Simulation summary

Within hybrid DFT (HSE06), the Si(2p3/2) photoemission peak of α-MoSi₂ [I4/mmm, no. 139] is found to have a binding energy below the Fermi energy of 99.58 eV.
Within r²SCAN with spin–orbit coupling, La6FeAs2 [P-62m] is found to have a magnetocrystalline anisotropy coefficient of 0.023 MJ/m³ and an E_MAE of 0.035 meV per magnetic atom.